Computed values

Ga5In3P5As3 (Pmm2), neutral antisite As on the In sublattice (next to 4 P), 32 atoms per supercell | PBEsol | theoretical gap between filled and empty levels: 0.131 eV
Al4Pd3Ca2Ge (P-4m2), Y-for-Ca substitution, 1/8 substitution | r2SCAN | density of states within about 0.4 eV of the Fermi level: 0.433 states/eV per atom
Fe4MoTa (P-3m1) | PET-OMat-S (machine-learned potential) | shear modulus (Hill average): 84.67 GPa | Young's modulus (Hill average): 215.1 GPa | elastic constant C11: 272.4 GPa | elastic constant C12: 88.25 GPa | elastic constant C13: 100.8 GPa | elastic constant C33: 278.8 GPa
Mg3Al2GeO8 (Cm), neutral O vacancy (site 3 of 8), 28-atom cell, from the pure elements | LDA (remark: doubtful: it includes the strain energy of another functional's geometry) | formation energy: 4.16 eV
FeBaSi3 (I4mm), (100) slab, film thickness 6.4 Å | HSE06 | theoretical band gap: 0.00 eV
Bi6Y5La (C2/m), (010) slab, film thickness 13.4 Å | r2SCAN | surface energy: 1.04 J/m2
Sc2CrF8 (C2/m), (110) surface, 15.3 Å film | r2SCAN+rVV10 | surface energy: 0.93 J/m2
TlCs2Sb (Imm2), (100) slab, film thickness 9.2 Å | HSE06 | ionization potential: 2.08 eV
Mn5Si3-type Ti5Si3, Ag-for-Si substitution, 1/12 substitution | PBEsol | substitution energy: 2.96 eV
ScHfTe4 (P2/m), sheet, 1 layer | LDA (VWN) | density of states within about 0.2 eV of the Fermi level: 0.365 states/eV per atom
Al5Cu7Zr (C2), neutral antisite Cu on the Al sublattice (next to 4 Al, 6 Cu and 2 Zr), 26 atoms per supercell | r2SCAN | mean outward shift of the defect site's first shell of neighbours: -0.032 Å | largest shift of a host atom: 0.101 Å
AuSb2F12 (P-1) | HSE06+D3(BJ) (remark: doubtful: the average over energy may be far from the value at the Fermi level itself, and can even change the other way) | density of states within about 0.4 eV of the Fermi level: 0.169 states/eV per atom
Rb2RuCl4Br2 (I4/mmm) | PBEsol | elastic constant C13: 10.81 GPa | elastic constant C33: 19.16 GPa | elastic constant C44: 8.83 GPa | largest spin moment on one atom: 1.303 μB | Poisson's ratio (Hill average): 0.287 | longitudinal speed of sound in a polycrystal: 2.471 km/s
Ca2AuGa (Amm2), (010) surface, 8.2 Å film | PBEsol+D3 (remark: doubtful: it includes the strain energy of another functional's geometry) | surface energy: 0.99 J/m2
AlFeCrHf (F-43m), (110) slab, film thickness 8.6 Å | LDA (remark: doubtful) | magnetic moment: 0.79 μB/atom
Ti6CuGa2 (P-62m), (10-10) surface, 18.8 Å film | PBEsol | surface energy: 2.22 J/m2
GaIn5P2Sb4 (Pmm2), Mg-for-In substitution (site 4 of 5), 1/10 substitution | LDA (remark: doubtful) | net spin moment of the cell: 0.000 μB | largest spin moment on one atom: 0.000 μB
Ni2Pt5Si (Pbam), neutral Pt vacancy (next to 4 Ni, 7 Pt and 1 Si), 32 atoms per supercell | r2SCAN | density of states within about 0.4 eV of the Fermi level: 0.680 states/eV per atom | spin polarisation near the Fermi level: -42.90 % | net spin moment of the cell: 10.95 μB | largest spin moment on one atom: 1.120 μB
SrAg4Ge2 (Cmmm), (100) surface, 6.6 Å film | HSE06 | theoretical band gap: 0.00 eV
Al3P2Sb (I-4m2), Hg-for-Al substitution (next to 2 P and 2 Sb), 1/15 substitution | HSE06 (remark: doubtful: it includes the strain energy of another functional's geometry) | substitution energy: 1.61 eV
HgCd2SeTe2 (Cm) | HSE06 | lattice constant a: 15.06 Å | lattice constant b: 4.552 Å | lattice constant c: 6.412 Å | density: 6.340 g/cm³ | mean distance to the nearest neighbour: 2.727 Å | β of the conventional cell: 115.2 °
Al2Te2ClI (Cm), Si-for-Al substitution (next to 1 Cl), 1/12 substitution | LDA (remark: doubtful: it includes the strain energy of another functional's geometry) | substitution energy: 2.00 eV
AgPd3 (P6_3/mmc), (0001) slab, film thickness 6.9 Å | EAM (force field) | surface energy: 1.35 J/m2
BiSb2Te4 (R-3m), neutral antisite Sb on the Te sublattice (3-fold site), 28-atom cell, chemical potentials of the pure elements | r2SCAN (remark: doubtful: it includes the strain energy of another functional's geometry) | formation energy: -0.11 eV